Calculated properties

BaCaPb (space group #62), negative charge carriers (e⁻)
functional: HSE06+SOC
thermoelectric power (TEP) at 300 K with doping of 1e+18 per cubic centimetre: -372 μV K⁻¹
thermoelectric power (TEP) at 300 K with doping of 1e+19 per cubic centimetre: -182 μV K⁻¹
thermoelectric power (TEP) at 300 K with doping of 1e+20 per cubic centimetre: -53 μV K⁻¹
thermoelectric power (TEP) at 300 K with doping of 1e+21 per cubic centimetre: -49 μV K⁻¹

Ca2ZnP2 (space group #36)
functional: DFT-r2SCAN
remark: signs depend on the cell's orientation
ionic contribution to the Pockels coefficient r23: 0.77 pm/V
ionic contribution to the Pockels coefficient r51: -0.15 pm/V
ionic contribution to the Pockels coefficient r33: -0.51 pm/V
ionic contribution to the Pockels coefficient r13: 0.33 pm/V
ionic contribution to the Pockels coefficient r42: -0.22 pm/V

MgVF6 (space group P-1)
functional: r2SCAN+U
per-axis rms displacement of Mg atoms from equilibrium at 298 K: 0.095 Å
per-axis rms displacement of V atoms from equilibrium at 298 K: 0.084 Å
per-axis rms displacement of F atoms from equilibrium at 298 K: 0.120 Å

Al10Si2O19 (space group #6)
functional: DFT-r2SCAN
peak electromechanical coupling k² of the shear thickness mode: 3.7 %
maximum clamped-film piezoelectric constant e_31,f: 0.47 C/m2
(e_31,f²/ε)_max: 3.7 GPa

Zr2FeNiSb2 (space group #122)
functional: DFT-r2SCAN
maximum phonon wavenumber: 300 1/cm
highest Γ-point LO phonon wavenumber: 300 1/cm
average phonon frequency: 183 1/cm
Debye temperature Θ_D based on the mean phonon frequency ⟨ω⟩: 351 K
largest gap in the phonon spectrum: 0 1/cm
ZPE: 34.0 meV/atom

LaInTeO6 (space group #163), hole-type charge carriers
functional: r2SCAN+SOC
remark: The holes are so heavy that they may hop rather than move in bands, which the calculation assumes
thermoelectric power (TEP) at 900 K with doping of 1e+18 per cubic centimetre: 875 μV K⁻¹
thermoelectric power (TEP) at 900 K with doping of 1e+19 per cubic centimetre: 677 μV K⁻¹
thermoelectric power (TEP) at 900 K with doping of 1e+20 per cubic centimetre: 479 μV K⁻¹
thermoelectric power (TEP) at 900 K with doping of 1e+21 per cubic centimetre: 281 μV K⁻¹

Lu2(CN2)3 (space group #167), hole-type charge carriers
functional: HSE06+SOC
thermoelectric power (TEP) at 900 K with doping of 1e+18 per cubic centimetre: 835 μV K⁻¹
thermoelectric power (TEP) at 900 K with doping of 1e+19 per cubic centimetre: 637 μV K⁻¹
thermoelectric power (TEP) at 900 K with doping of 1e+20 per cubic centimetre: 438 μV K⁻¹
thermoelectric power (TEP) at 900 K with doping of 1e+21 per cubic centimetre: 240 μV K⁻¹

Ba2Mn2Sb2O (space group P63/mmc), at 600 K
functional: r2SCAN+rVV10
lattice thermal conductivity (κ_l) along [100]: 2.2 W/(m K)
κ_ph ∥ b: 2.2 W/(m K)
c-axis phonon thermal conductivity k_ph: 1.7 W/(m K)

Sr5TeSe4 (space group #87)
functional: r2SCAN+rVV10
average self-force constant of Sr: 74 N/m
average self-force constant of Te: 89 N/m
average self-force constant of Se: 70 N/m

SrBiO3 (space group #12), negative charge carriers (e⁻)
functional: HSE06+SOC
thermoelectric power (TEP) at 900 K with doping of 1e+18 per cubic centimetre: -497 μV K⁻¹
thermoelectric power (TEP) at 900 K with doping of 1e+19 per cubic centimetre: -346 μV K⁻¹
thermoelectric power (TEP) at 900 K with doping of 1e+20 per cubic centimetre: -178 μV K⁻¹

K3Lu(PO4)2 (space group P21/m)
functional: DFT-r2SCAN
maximum phonon wavenumber: 1159 1/cm
highest Γ-point LO phonon wavenumber: 1159 1/cm
average phonon frequency: 405 1/cm
Debye temperature Θ_D based on the mean phonon frequency ⟨ω⟩: 776 K
largest gap in the phonon spectrum: 329 1/cm
ZPE: 75.2 meV/atom

ScWO4 (space group #65), at T = 600 K
functional: r2SCAN+U
100 × F_cubic/F_harmonic at classical thermal displacements: 21
percent 4-phonon contribution to τ⁻¹ of heat-carrying phonons: 10
coherence contribution to lattice thermal conductivity in percent: 6

HoOCl (space group P4/nmm), at 300 K
functional: DFT-r2SCAN
100 × F_cubic/F_harmonic at classical thermal displacements: 13
percent 4-phonon contribution to τ⁻¹ of heat-carrying phonons: 11
coherence contribution to lattice thermal conductivity in percent: 3

MgV5O12 (space group #1), at T = 300 K
functional: r2SCAN+U
phonon frequency below which 50% of the heat is carried for a grain size of 100 nm: 71 1/cm
phonon frequency below which 90% of the heat is carried for a grain size of 100 nm: 293 1/cm

BiTeCl (space group #186)
functional: r2SCAN+rVV10
average self-force constant of Bi: 98 N/m
average self-force constant of Te: 92 N/m
average self-force constant of Cl: 35 N/m

Cd2GeP4 (space group #62)
functional: r2SCAN+SOC
remark: The undoped crystal's own electrons and holes change the coefficient by 10 μV/K or more up to 10¹⁸ per cm³ at 900 K, and the second set's often at heavier doping and lower temperature too. Those values hang on the gap, and on giving electrons and holes the same relaxation time. r2SCAN usually makes a gap too narrow. HSE06 gives these bands a gap of 1.26 eV
S_undoped(600 K): -168 μV K⁻¹
S_undoped(900 K): -87 μV K⁻¹